## ZrO₂(110) [Fm3̄m]/K₂PdCl₄(201) [P4/mmm] heterostructure
r2SCAN+rVV10 with HSE06 band edges results
Ev(ZrO₂) - Ev(K₂PdCl₄): 0.40 eV
Ec(ZrO₂) - Ec(K₂PdCl₄): 2.35 eV

## HfO₂(100) (polar orthorhombic hafnia type)–Ni(001) interface
r2SCAN+rVV10 results
interfacial separation: 1.53 Å